DFT results

Formula  Space group  System  Theory  Remark  Result
Pb2HfRuO6  Fm-3m, cubic  -  SevenNet-l3i5 (machine-learned potential)  -  E_form -1.75 eV per atom
MoBr3  P6_3/mcm, hexagonal  (10-10) biaxial strain, ε = -0.8%  PBE+D3(BJ)  doubtful: the k-mesh, or the interpolation on it, may be too coarse  magnetic moment 0.54 Bohr magnetons per atom